Computed values

triclinic CsYIn2Br3Cl3 (No. 1) / MS1 / formation energy: -1.62 eV atom⁻¹
rhombohedral MgGeS3 (No. 148) / revTPSS (remark: doubtful: it includes the strain energy of another functional's geometry) / formation energy: -0.72 eV atom⁻¹
orthorhombic Nb5Pb (No. 65) / hybrid DFT (HSE06) / formation energy: -0.01 eV atom⁻¹
rhombohedral In2Al2PSb3 (No. 160) / hybrid DFT (HSE06) / formation energy: -0.25 eV atom⁻¹